{"compound": "CO⁺ + Ag⁻ ion-pair channel in gas-phase electron–Ag(CO) collisions", "method": "B2GP-PLYP-D3(BJ)//ωB97X-D3(BJ)", "remark": "not checked against measurements", "minimum energy thermochemically required for the reaction at 0 K [eV]": 12.94}
{"compound": "amorphous HfO2 with 6.7 OH per nm²", "system": "surface Hf atom (bonded to 6 O, and to O of the adsorbate; 3.0 Å below the adsorbate-free surface's top heavy atom) beside intact adsorbed H2O2, coverage 0.84 per nm²", "method": "r²SCAN+rVV10", "remark": "one small patch, and a learned potential made the glass", "shortest Hf–O bond length [Å]": 2.03, "longest Hf–O bond length [Å]": 2.38, "Hf(surface)-O(adsorbate) bond distance [Å]": 2.38}